Computed values

formula	symmetry	functional	highest phonon at Γ with LO-TO splitting [cm⁻¹]	LO phonon at Γ [cm⁻¹]
LiI	Fm-3m	r2SCAN+D3	287	287